When an O atom (bonded to 4 In; 3.09 Å from the defect) (the higher in coupling of 2 such) at an O vacancy holding two H (charge +2; as one H on metal and a hydroxyl; the missing O was bonded to 2 In and 1 Ga; nearest metals Ga at 1.8 Å, In at 2.0 Å, In at 2.3 Å, In at 3.2 Å and In at 3.5 Å) in amorphous In-Ga-Zn oxide (In:Ga:Zn = 10:1:1) is calculated with HSE06 on r2SCAN geometries (remark: such values missed their lab check; a learned potential made the glass), the NQCC C_Q for ¹⁷O is 2.09 MHz.
We ran HSE06//r2SCAN+rVV10 on the removal of one surface atom as InCl3(g) on In<sub>0.5</sub>Ga<sub>0.5</sub>As (110) surface, bare before adsorption, with 12.3 × 10¹⁴ Cl atoms/cm² adsorbed (lateral cell area of 1.46 nm²) (remark: not checked against measurements; a rebuilt layer, which a real surface needn't reach; an upper bound; the alloy is an ordered stand-in) and found that its minimum removal energy over the sites sampled, any ligands coming from the surface is 2.34 eV.
When dissociation of one N(CH<sub>3</sub>)<sub>2</sub> ligand from adsorbed Al(N(CH<sub>3</sub>)<sub>2</sub>)3, giving Al(N(CH<sub>3</sub>)<sub>2</sub>)2* and N(CH<sub>3</sub>)<sub>2</sub>*, on Al/Sc-terminated Al<sub>3</sub>Sc(111) at a Cl precoverage of 6.9 nm⁻² (simulation cell of 2.03 nm² in the surface plane) is calculated with r2SCAN+rVV10//rev-vdW-DF2 (remark: the same calculation in rev-vdW-DF2 missed its lab check on clean surfaces' barriers), the transition-state level on the energy profile, with the gas-phase reactant as zero is -0.87 eV and the coverage-induced shift of the transition-state energy from its clean-surface value, both relative to the gas phase is 0.75 eV.
When the reaction O-H* + Sn(NMe2)4 → O-Sn(NMe2)3* + HNMe2 (first ligand exchange) on hydroxylated m-ZrO<sub>2</sub>(-111) surface with 4.5 nm⁻² of bridging OH (periodic cell with a 1.33 nm² cross section) is calculated with HSE06-D3(BJ)//r2SCAN+rVV10, the computed gap between the highest occupied and lowest unoccupied levels of the unreacted thin slab (surface states included) is 5.54 eV, the pre-reaction HOMO level of the slab relative to E<sub>vac</sub> is -7.23 eV, the slab ε<sub>LUMO</sub> referenced to the vacuum level (before reaction) is -1.69 eV, the computed electronic gap of the thin slab model with its surface states in the TS structure is 3.85 eV, the computed band gap of the thin slab after the reaction step (surface states included, any gas-phase product removed) is 4.39 eV and the vacuum-referenced highest occupied level of the reacted slab once any volatile product has desorbed is -5.85 eV.
When a Ga atom (bonded to 5 O; to 4 O without the defect; 3.51 Å from the defect) at an O vacancy (charge 0; the missing O was bonded to 2 In and 1 Zn; nearest metals In at 1.8 Å, Zn at 2.0 Å, In at 2.1 Å, In at 3.5 Å and Ga at 3.5 Å) in amorphous oxide with a metal composition of In:Ga:Zn = 4:2:3 is calculated with HSE06 on r2SCAN geometries (remark: such values missed their lab check; a learned potential made the glass), the ⁷¹Ga quadrupole coupling constant (C_Q) is -18.1 MHz.
We ran CCSD(T) with measured sublimation enthalpies on the reaction Ni(Me-amd)2(g) + 7 CH3CH(CH3)OH(g) → Ni(s) + 7 CH3C(CH3)O(g) + 2 N2(g) + 8 CH4(g) (Me-amd: N,N'-dimethylacetamidinate) and found that its change in enthalpy on reaction, ΔH, at 298 K is -3.15 eV.
We ran r²SCAN on Ru (Fm-3m) (under a constant hydrostatic pressure of 4 GPa, in tension along [100], other stresses relaxed, stress and strain counted from the hydrostatic state) (remark: past the first instability in r2SCAN) and found that its σ<sub>true</sub> at 7.5% tensile strain is 25.4 GPa, its σ<sub>true</sub> at 10% tensile strain is 32.6 GPa, its σ<sub>true</sub> at 12.5% tensile strain is 39.2 GPa, its σ<sub>true</sub> at 15% tensile strain is 44.5 GPa, its σ<sub>true</sub> at 17.5% tensile strain is 48.4 GPa and its σ<sub>true</sub> at 20% tensile strain is 50.8 GPa.
When one Sn atom adsorbed on Si(111) with each topmost Si atom capped by a single H is calculated with GGA-PBEsol (remark: the same calculation in r2SCAN+rVV10 missed its lab check on metal adatoms; it has partly or wholly broken a bond of the surface), the adatom adsorption energy, E<sub>ads</sub> = E(slab+atom) − E(slab) − E(atom) is -1.773 eV.